HgZn4Se2Te3 in R3m, (11-20) surface, 6.3 Å film by EV93 -> valence band maximum below the vacuum level 5.01 eV
(112̄0) trigonal MgYNi₂Si₂ surface in P3̄m1, trigonal, thickness t = 8.1 Å by MACE-MPA-0 (machine-learned potential) -> E_surf 1.39 J/m²